Computed values

At the r²SCAN on r²SCAN+rVV10 geometries level, a surface Hf atom (bonded to 6 O; 1.7 Å below the adsorbate-free surface's top heavy atom) beside intact adsorbed O3 on aminated monoclinic HfO2(001), with 3.8 bridging NH2 and 3.8 bridging OH per nm² (coverage 0.95 per nm²) (remark: the surface is metastable, as it has a lower form; at best metastable, as a reacted form is lower; a bond of the surface opens) shows a ground-state Bader charge of Hf of 2.61 e and a Bader charge of Hf with the core hole (hole charge included) of 2.74 e.